compound	space group	case	functional	result
SrSnF6	Fm-3m	(001) surface, 17.5 Å film	r2SCAN+D3(BJ)	surface formation energy 0.34 J/m^2
ScZrIrAg	F-43m	neutral Zr-on-Ag antisite, 32-atom cell	DFT-r2SCAN	mean radial displacement of the defect's first coordination shell (positive outward) 0.012 Å; maximum change in position of a host atom 0.048 Å